Computed values

HSE06 on r2SCAN geometries run on a-In–Ga–Zn–O with cation ratio In:Ga:Zn = 4:1:1, O atom (neighbours In at 2.08 Å (which has 4 O), In at 2.11 Å (6 O), Zn at 2.11 Å (4 O), In at 2.25 Å (6 O); 2.93 Å from the defect) at an O vacancy with one H 4.0 Å away (charge 0; as H on metal; the missing O was bonded to 3 In and 1 Ga; the metals nearest to the vacant site are In at 1.8 Å, In at 1.9 Å, In at 2.5 Å, In at 3.3 Å and In at 3.4 Å) (remark: not checked against measurements; a learned potential made the glass; it may ionize in a larger cell; this form is never the stable one in HSE06) finished: isotropic component of the ¹⁷O hyperfine tensor = -68.0 MHz, ¹⁷O hyperfine coupling Axx (smallest-magnitude principal value) = -52.0 MHz, ¹⁷O hyperfine principal value (intermediate in magnitude) = -52.0 MHz, principal value of A(¹⁷O) with the largest magnitude = -100 MHz
DFT-r2SCAN run on amorphous In-Zn oxide (In:Zn = 1:1), In atom (bonded to 6 O; 3.61 Å from the defect) at interstitial H (charge -1; as H on metal; nearest metals Zn at 1.6 Å, Zn at 1.7 Å, In at 3.3 Å, Zn at 3.5 Å and In at 3.6 Å) (remark: not checked against measurements; a learned potential made the glass; usually not the lowest form at this charge; without the cell's charged background, about 0.2 eV higher per unit of positive charge; with the core hole its sign may differ) finished: initial-state In 1s core-level binding energy shift relative to the In average in the defect-free film = 0.00 eV, In 1s binding energy shift in the initial-state approximation, relative to the same atom without the defect = 0.11 eV
DFT-r2SCAN run on WSi2 (space group #139), V_W–N complex, nearest neighbors of N: 4 Si finished: N Bader charge = -2.37 e, V_Bader(N) = 12.5 Å³
DD-PBE0 on HSE06 geometries run on alpha-Al2O3 (space group #167), (Hf_Al + V_Al) complex, charge -1, spin 1/2, about C1 symmetry, nucleus: Al with 6 O at 1.85 to 1.94 Å, 1.89 Å from the atom with the most spin (remark: the isotropic part lacks core polarization) finished: ²⁷Al Fermi contact coupling A_iso = -20.0 MHz, ²⁷Al anisotropic hyperfine constant b (A∥ = a + 2b) = 1.14 MHz
DFT-r2SCAN run on oxygen vacancy occupied by one hydrogen atom in low-density amorphous InGaZnO4 (ρ = 4.75 g/cm³), q = -1, H–Ga = 1.57 Å, nearest O at 2.56 Å from H (remark: a learned potential made the glass; this method's wavenumbers just missed their lab check) finished: frequency of the highest harmonic H mode = 1891 cm⁻¹, H Bader charge = -0.44 e
RPBE//r2SCAN+rVV10 run on fivefold site of GaF3(01-12), ligand transfer F* + Ga(CH3)3 → CH3* + GaF(CH3)2, which hands CH3 to a top Ga atom (originally bonded to 5 F), 2.01 nm² surface cell (remark: r2SCAN+rVV10 missed its lab check on barriers; a more strongly bound state lies off this path; no saddle was found) finished: effective barrier including desorption, defined as the largest rise from any state to a later state = 1.03 eV
rev-vdW-DF2 run on an adlayer of atomic Cl on Al-terminated D023-ZrAl3(110), 1.47 nm² cell (remark: not checked against measurements) finished: mean reaction energy per adsorbate for forming the adlayer from Cl2(g), at 0.7 nm⁻² = -2.69 eV, mean reaction energy per adsorbate for forming the adlayer from Cl2(g), at 2.7 nm⁻² = -2.59 eV, mean reaction energy per adsorbate for forming the adlayer from Cl2(g), at 4.1 nm⁻² = -2.48 eV, mean reaction energy per adsorbate for forming the adlayer from Cl2(g), at 5.4 nm⁻² = -2.41 eV, mean reaction energy per adsorbate for forming the adlayer from Cl2(g), at 6.8 nm⁻² = -2.38 eV, mean reaction energy per adsorbate for forming the adlayer from Cl2(g), at 8.2 nm⁻² = -2.31 eV
HISS run on ordered Hf0.5Zr0.5O2 (space group #7), (V_O + V_Zr) complex, on the O sublattice with 2 Hf and 1 Zr neighbours, average bond length 2.11 Å, total magnetization 0 μB for q = +2 and 1 μB for q = +1, in a metastable structure at q = +2 (remark: a lower electronic state was found; such values missed their lab check) finished: E_rel (q = +2, from the q = +1 geometry) = 1.58 eV, E_rel (q = +1, from the q = +2 geometry) = 2.15 eV
DFT-r2SCAN run on Be (space group P63/mmc), in tension along [10-10], other stresses relaxed finished: separation of the neighboring beryllium atoms pulled apart most under tensile loading to 0% strain = 2.263 Å, separation of the neighboring beryllium atoms pulled apart most under tensile loading to 1% strain = 2.280 Å, separation of the neighboring beryllium atoms pulled apart most under tensile loading to 2.5% strain = 2.305 Å, separation of the neighboring beryllium atoms pulled apart most under tensile loading to 5% strain = 2.348 Å, separation of the neighboring beryllium atoms pulled apart most under tensile loading to 7.5% strain = 2.391 Å, separation of the neighboring beryllium atoms pulled apart most under tensile loading to 10% strain = 2.435 Å
detailed balance with unit sticking on r2SCAN+rVV10//rev-vdW-DF2 run on Co(acetylacetonate)3 adsorbate on the Co(0001) slab, acac: acetylacetonate (remark: the same calculation in rev-vdW-DF2 missed its lab check on binding energies; its magnetic state may differ from rev-vdW-DF2's) finished: log10 k_des (s⁻¹) at 200 °C = -15.9, log10 k_des (s⁻¹) at 300 °C = -9.4, log10 k_des (s⁻¹) at 400 °C = -4.8
DFT-r2SCAN run on a-In–Ga–Zn–O with cation ratio In:Ga:Zn = 1:4:1, O atom (bonded to 1 In and 2 Ga; 2.68 Å from the defect) at interstitial H (charge -1; as a hydroxyl; nearest metals Ga at 2.4 Å, Ga at 2.5 Å, In at 2.5 Å, Ga at 3.3 Å and Ga at 3.5 Å) (remark: such values missed their lab check; a learned potential made the glass; the structure isn't a minimum in HSE06; metals trap two of the electrons, and in HSE06 such forms are almost never as stable as charge +1; includes a lasting rearrangement of the glass) finished: C_Q(¹⁷O) = 5.33 MHz, η (EFG) = 0.48
DFT (LDA) run on orthorhombic antipolar ZrO2 (space group No. 61, Pbca) containing scandium on 12.5% of its cation sites and charge-balancing oxygen vacancies on 3.12% of its O sites, +2% biaxial strain relative to the polar phase's (001) plane, lowest-energy orientation for this phase, one Zr28Sc4O62 SQS cell (remark: not checked against measurements) finished: computed energy band gap (counting any defect levels) = 3.60 eV
PBEsol on rescaled r2SCAN geometries run on Ni3Si (space group Pm-3m), I trapped at a vacancy of Ni (remark: not checked against measurements; the lowest interstitial has a host atom off its site, which may take a high barrier to reach; the whole cell distorts with the interstitial, so it may depend much on the cell's size; the small cell strains the interstitial, raising its energy) finished: log10 of the vacancy-to-host-atom ratio at which half of the iodine is trapped at 100 °C = -61.1, log10 of the vacancy-to-host-atom ratio at which half of the iodine is trapped at 400 °C = -33.5, log10 of the vacancy-to-host-atom ratio at which half of the iodine is trapped at 800 °C = -20.7
RPBE//rev-vdW-DF2 run on surface reaction RuCl* → Ru* + Cl* on the Al/Ru-terminated RuAl(110) surface (remark: this method puts whole depositions too far uphill) finished: ΔrE for separately adsorbed species = 0.52 eV
optB86b-vdW on r2SCAN geometries run on WC (space group #187), vacancy-mediated Bi diffusion, replacing tungsten, with a tungsten-site vacancy as its partner (remark: the same calculation in r2SCAN missed its lab check) finished: diffusion activation energy at constant vacancy concentration = 3.19 eV
RPBE run on InAs (space group F-43m), in compression along [111], other stresses relaxed finished: compressive Cauchy stress at a compressive strain of 0.8% = 0.61 GPa, compressive Cauchy stress at a compressive strain of 2% = 1.57 GPa, compressive Cauchy stress at a compressive strain of 4% = 3.15 GPa, compressive Cauchy stress at a compressive strain of 6% = 4.68 GPa, compressive Cauchy stress at a compressive strain of 8% = 6.16 GPa, compressive Cauchy stress at a compressive strain of 10% = 7.49 GPa
DD-PBE0 on HSE06 geometries run on m-ZrO2, (Cl_O + N_O) complex, charge -1, spin 1/2, on the O site with 4 Zr at a mean 2.21 Å and the O site with 3 Zr at a mean 2.09 Å, about C1 symmetry, nucleus: N with 4 Zr at 2.13 to 2.24 Å, part of the defect, 4.81 Å from the atom with the most spin finished: isotropic hyperfine parameter A_iso of ¹⁴N = -0.06 MHz, ¹⁴N dipolar HFCC A_dip (A∥ = A_iso + 2A_dip) = -0.02 MHz, CQ(¹⁴N) = -0.74 MHz, N↑ − N↓ in the atom's Voronoi cell = 0.000 electrons
ωB97M-V//ωB97X-D3(BJ) (ωB97X-V for some structures) run on gas-phase reaction W(NH2)F5 + NH3 → W(NH2)2F4 + HF finished: Eckart-barrier tunneling enhancement factor at the highest saddle point at 100 °C = 1, Eckart-barrier tunneling enhancement factor at the highest saddle point at 200 °C = 1, Eckart-barrier tunneling enhancement factor at the highest saddle point at 300 °C = 1, Eckart-barrier tunneling enhancement factor at the highest saddle point at 400 °C = 1
ωB97M-V//ωB97X-D3(BJ) run on gaseous Mo(acac)3, name: tris(acetylacetonato)molybdenum finished: spin degeneracy of the electronic ground state = 4
r2SCAN with HSE06 band edges run on InAl3As4 (space group P-43m), P on In's site, an ordered alloy, in the growth that favours it most, with chemical potentials relative to the elements of -0.24 eV for P and -0.78 eV for In (remark: not checked against measurements) finished: formation energy at the VBM for charge state +2 = 0.13 eV, formation energy at the VBM for charge state +1 = 0.93 eV, formation energy at the VBM for charge state 0 = 2.13 eV, formation energy at the VBM for charge state -1 = 3.98 eV, formation energy at the VBM for charge state -2 = 6.27 eV, formation energy with the Fermi level at midgap = 2.01 eV
ωB97X-D3(BJ) run on complex of Hf(SiCl3)F3 with HF resulting from gas-phase silyl group transfer between HfF4 and SiHCl3, singlet spin state finished: S − ΣS(free reactants) at 298 K, 1 bar = -139.6 J/(mol K), Hirshfeld charge of the first reactant fragment = -0.06 e
TASK on r2SCAN geometries run on Fd-3m Ge with [Zn_Ge] = 1.4×10²¹ cm⁻³ (3.12% of lattice sites), non-SOC calculation, ordered array of neutral impurities, host at its undoped r2SCAN lattice constants, conduction band edge defined at L (remark: not checked against measurements) finished: energy shift upon doping of the lowest component of the split valence band maximum = -1.043 eV, spectral weight (SW) of the lowest of the levels split from the top of the valence band = 9 %, doping-induced shift of the second-lowest sublevel of the split valence band edge = 0.356 eV, spectral weight of the second-lowest sublevel of the split valence band edge = 89 %
optB88-vdW//rev-vdW-DF2 run on N2O* → N2* + O* on Mo(110) precovered with 4.5 N(CH3)2/nm², surface cell area 1.12 nm² (remark: not checked against measurements; an adsorbed state may be short-lived; it may split as it lands) finished: ΔrE for separately adsorbed species = -3.42 eV
ωB97M-V/SMD//B3LYP-D4 run on the aqueous oxidation of the In-P bond of In(OH)2(H2O)-PH2 (a cluster model of InP) by H2O2, 2 further explicit waters, etchant at 1 mol/L, multistep oxidation (remark: this method missed its lab check; no saddle was found, so a constrained structure stands in for it; includes the metal's uptake of water; the metal may hold too few waters) finished: electronic energy of the second transition state (formation of the In–O bond) with respect to the isolated reactants = -366.4 kJ/mol
ωB97X-D3(BJ) run on the gas-phase abstraction Al(CH3CH(CH3)O)(CH3)2 + Br → Al(CH3C(CH3)O)(CH3)2 + HBr finished: Hirshfeld charge of Al in the first product = 0.62 e, r(Br–H) for the bond formed in the second product = 1.42 Å, Mayer's bond order for the new bromine-hydrogen bond in the second-listed product = 0.99, Hirshfeld atomic charge of Br in the second reaction product = -0.10 e
DFT-HSE06 run on wurtzite GaN (space group #186), (Fe_Ga + Sn_Ga) complex, charge 0, spin 2, about Cs symmetry, nucleus: Ga with 4 N at 1.92 to 1.96 Å, 3.08 Å from the atom with the most spin, mean of 2 alike finished: nuclear quadrupole coupling constant (NQCC) of gallium-69 = -7.54 MHz, quadrupole asymmetry parameter = 0.16, N↑ − N↓ in the atom's Voronoi cell = 0.006 electrons, s-projected spin magnetization within the atom's PAW sphere = 0.002 electrons, p-orbital spin population in the atom's PAW sphere = 0.002 electrons, atomic d spin population ρd (PAW sphere) = 0.002 electrons
optB88-vdW//rev-vdW-DF2 run on (CH3)3CNH2 on the Hf/N-terminated (100) surface of HfN (remark: the same calculation in rev-vdW-DF2 missed its lab check) finished: adsorption energy E_ads (negative = bound) = -1.40 eV, formation energy w.r.t. CH4(g) + NH3(g) + H2(g) = 1.20 eV
DFT-r2SCAN run on near-interfacial B_Si defect with H incorporated in Si3N4-on-Si(001), 0.7 Å on the silicon side of interface no. 1 (remark: one site in one model; includes a wider rearrangement of the stack; not checked against measurements) finished: BE w.r.t. interstitial H at 8.5 Å into Si (BE > 0 if bound, EF = E_VBM of Si) = 1.36 eV, E_bind w.r.t. interstitial H lying 8.5 Å into the Si (mid-gap Fermi energy in Si, positive for exothermic binding) = 1.82 eV, energy cost of moving the bound H to an interstitial site 8.5 Å into the Si when the Fermi level lies at the Si conduction band minimum (CBM) = 1.54 eV
RPBE on rescaled r2SCAN geometries run on ScAl (space group Pm-3m), free-standing 0.24 nm thick (110) film, 1 atomic layer (remark: the relaxation wasn't fully converged) finished: max. site magnetic moment = 0.18 Bohr magnetons, minimum atomic magnetic moment m_min (negative when opposite to the largest moment) = 0.02 Bohr magnetons, net magnetic moment per 2-atom cell (sum of atomic moments) = 0.20 Bohr magnetons
DFT-HSE06 run on ordered Mg0.5Zn0.5O (space group #26), P_O defect, ordered alloy, Wyckoff position 2a, neighbors: 2 Mg + 2 Zn, mean distance 1.98 Å (remark: not checked against measurements) finished: lowest stable charge state = -1 e
LAK on r2SCAN+rVV10 geometries run on 2H-WS2 (P63/mmc) substitutionally doped with germanium to 7.7×10²⁰ cm⁻³ (2.08% of the sulfur sites), 3D bulk layered phase, charge-neutral ordered dopants, undoped r2SCAN+rVV10 cell, 3m dopant site, no spin-orbit (remark: not checked against measurements; another form is close in energy, and other methods may prefer it) finished: height of the conduction valley at 0.25 of the K-to-H distance above the conduction band minimum in the pristine host = 0.164 eV, change on doping in the energy of the conduction valley at 0.25 of the way from K to H relative to the band edge = 0.027 eV
DFT-r2SCAN run on additional H atom in a-Ta75Si25, mean over configurations, highest saddle point along the easiest infinite (percolating) pathway (remark: a learned potential made the glass) finished: r_min from H to the host = 1.84 Å, CN(H) = 3